Simulation summary

According to RPBE//rev-vdW-DF2, the reaction acac* → CH3C(O)CHC(CH2)O* + H* on Si-terminated MnP-type RhSi(011) (axes b < a < c) (acac: acetylacetonate) (remark: not checked against measurements) has an energy of reaction with all species adsorbed separately of -0.31 eV.
At the r2SCAN level, hexagonal zinc(II) oxide (P6_3mc) (wurtzite phase, under pure shear stress on the (11-20) plane in the [0001] direction) (remark: past the first instability in r2SCAN) shows a stiffness of the softest long-wavelength acoustic mode at a shear strain of 28% of -1.7 GPa.
At the DD-PBE0 on HSE06 geometries level, fluorine replacing oxygen in monoclinic hafnium dioxide (P2_1/c) (charge 0, spin 1/2, on the O site with 3 Hf at a mean 2.08 Å, about C1 symmetry, nucleus: Hf with 7 O at 2.04 to 2.25 Å, 3.53 Å from the atom with the most spin) shows a Voronoi spin population of the atom of 0.011 electrons.
At the rev-vdW-DF2 level, the adsorbate cyclo[C(CH2CH3)(SiCl)CHCHCHCH] on a NiSi(111) slab with Ni and Si both in the terminating layer (remark: the surface itself rearranges; some starts fell apart, so it may be short-lived) shows a net charge of the adsorbed species by Bader analysis of -1.11 e, an adsorption-induced work function change at a coverage of one adsorbate per 1.16 nm² of -0.34 eV and an ω_max of the adsorbate (harmonic) of 3104 cm^-1.
According to PBEsol, Sc-doped wurtzite AlN with Sc on 33.3% of cation sites, filling adjacent (0001) planes one after another (unstrained single-domain Al32Sc16N48 supercell) has a d33 of 12.1 pm/V, a d31 of -4.9 pm/V, a d15 of -5.6 pm/V and a substrate-clamped piezoelectric response d33,f along c of 7.07 pm/V.
At the r²SCAN-D4//ωB97X-D3(BJ) level, the gas-phase dissociative ionization e⁻ + TiCl3(NC4H8) → TiCl3 + NC4H8⁺ (rearranged) + 2 e⁻ (ligand: pyrrolidino) (remark: not checked against measurements) shows a minimum energy thermochemically required for the reaction at 0 K of 8.57 eV.
According to optB88-vdW//rev-vdW-DF2, the reaction RhH(PF3)4(g) + Al(CH3)3(g) → RhAl(s) + 4 PF3(g) + C2H6(g) + CH4(g) (remark: this method missed its lab check, putting depositions too far uphill) has a reaction energy from total electronic energies of -1.42 eV, a reaction free energy at 200 °C with each gas at 1 bar of -4.01 eV, a reaction free energy at 300 °C with each gas at 1 bar of -4.52 eV and a reaction free energy at 400 °C with each gas at 1 bar of -5.02 eV.
At the LAK on r²SCAN geometries level, an O atom (bonded to 2 Ga and 1 Zn at 1.83 to 1.91 Å) in In-Ga-Zn oxide (amorphous, 1:3:6 metal atomic ratio) (pristine structure from quench run 1) (remark: such values missed their lab check; a learned potential made the glass) shows a ¹⁷O quadrupole coupling C_Q (eQV_zz/h) of 4.42 MHz.
According to rev-vdW-DF2, subsurface interstitial F under the Si-terminated NiSi2(111) surface (2.0 F atoms/nm², most stable site up to 2.58 Å deep) has a maximal displacement magnitude among host atoms of 0.17 angstrom and an energy cost of distorting the host lattice of 0.34 eV.
At the CCSD(T)//PBE0-D3(BJ) level, the gas-phase reaction Ba(iPrCp)2 → Ba(iPrCp) + iPrCp (remark: not checked against measurements) shows a ΔH_diss(298 K) of the bond of 370.1 kJ mol⁻¹.
At the ωB97M-V/C-PCM//B3LYP-D4 level, the cleavage of the Y–O bond by aqueous HF2⁻ in the YF2(H2O)-OY(OH)2(H2O) cluster model of Y2O3 (3 additional explicit waters, etchant concentration 1 mol/L, via initial coordination of the entering group to the metal) (remark: this method missed its lab check; the change with temperature is unreliable; rough, as its top isn't a saddle; the metal has fewer neighbors than in many solids, so may react far more easily than its film; the metal may hold too few waters; ωB97M-V's barriers on metals are below measured ones; forms with a further bridge, which can be much lower, were left out) shows a log10 of the pseudo-first-order Eyring rate constant per bond in s⁻¹ at 80 °C and 1 mol/L etchant of 4.1.
At the HISS level, self-trapped holes (a peroxide at charge +2) in amorphous Ga-Zn oxide (Ga:Zn = 1:2) (on atoms within a few Å of an O site at the top of the valence band, originally bonded to Zn at 1.81 Å, Zn at 1.89 Å, Zn at 1.89 Å, Fermi level at the conduction band minimum, against the perfect film) (remark: a learned potential made the glass; not checked against measurements, and a related check on crystals missed; one site in one model) shows an E_form, charge state +2 of 4.91 eV.